As measured, unstrained BaSnP2O8 (C2/m) has an optical gap of 3.65 eV (UV absorption edge, UV-Vis absorption). At the GGA-PBE level, yavapaiite-type BaSnP2O8 (uniaxially strained by -3% along [010]) shows a calculated VBM–CBM gap of 3.79 eV.

At the PBE+D3(BJ) level, Ag2Se [Fm-3m, #225] ((001)-plane biaxial strain: +2.4%) shows a strain energy of 0.986 meV/atom and a mean in-plane stress σ∥ (positive = tensile) of 0.473 GPa.

According to GGA-PBEsol, InAl [R-3m] has an average volume per atom of 21.2 Å3/atom.

At the r²SCAN level, Pt3V4O13 [R3m] shows a net spin moment of 0.03 μB per atom.